Calculated properties

crystal  space group  theory  colour CIELAB (L*)  colour CIELAB (a*)  colour CIELAB (b*)  colour CIELAB (C*)
GaCuY  C2/m  DFT (r2SCAN)  76  0.00  11  11
AlPt$_2$Mg  Fm-3m  DFT (r2SCAN)  78  11  -2  11
ZnBaGe  P-6m2  DFT (r2SCAN)  66  13  -4  13
SnNiTi  Pnma  DFT (r2SCAN)  73  2  1  2
Sn$_2$Y$_6$TeSe$_3$  C2/m  r2SCAN+rVV10  67  -1  1  2
TaPtSi  P-62m  DFT (r2SCAN)  74  -1  1  2
PdHf$_2$Ge$_2$  C2/m  DFT (r2SCAN)  76  -2  5  5
ordered CaIn$_{0.25}$Ga$_{0.75}$  Pmm2  DFT (r2SCAN)  80  3  2  4